[LAK on r2SCAN geometries] amorphous InZnO_x (In/Zn = 1/3), Zn atom (bonded to 4 O; 2.75 Å from the defect) at interstitial H (charge +1; as a hydroxyl; nearest metals Zn at 2.3 Å, In at 2.7 Å, Zn at 2.7 Å, Zn at 2.8 Å and In at 2.8 Å) (remark: such values missed their lab check; a learned potential made the glass): ⁶⁷Zn quadrupolar coupling constant C_Q = 19.0 MHz
[r2SCAN ΔSCF on r2SCAN+rVV10 geometries] Ru(0001) slab with an ordered (2×2) overlayer of O adatoms in threefold hcp positions (¼ monolayer), C atom (in C2H6ClSi; bonded to 3 H and Si; one of 2 alike) of reacted SiMe2Cl2 (split into C2H6ClSi (on O and Ru) and Cl (on Ru)), coverage 0.99 per nm² (remark: its lab check passed, but had no case like this; other products may be lower; the hole is probably overscreened in this small cell): C 1s BE (vs. E_F, one-point calibration to experiment) = 284.44 eV
[r2SCAN+rVV10//rev-vdW-DF2] AlH(CH3)2/Al3Sc(111) adsorption system (Al/Sc-terminated, 16.4 Al/nm² preadsorbed), 1.16 nm² cell (remark: the same calculation in rev-vdW-DF2 missed its lab check on clean surfaces; the surface itself rearranges; the layer rearranges into a lower form than its reference; an adsorbed state may be short-lived): ΔE_ads (negative for stable adsorption) = -1.61 eV, change in adsorption energy relative to the clean surface (positive = weaker binding) = 0.20 eV
[rev-vdW-DF2//r2SCAN+rVV10] α-Al2O3(0001), hydroxylated, 15.3 bridging OH groups/nm², reaction O-AlCl2* + H2O → O-AlCl(OH)* + HCl (co-reactant's ligand exchange; following O-H* + AlCl3 → O-AlCl2* + HCl; the grafted Al is bonded to one O and two OH of the surface), 1.37 nm² cell (remark: not checked against measurements): precursor-state adsorption energy before reaction (negative = bound) = -0.67 eV, E_rxn (separated products vs. separated reactants) = 0.21 eV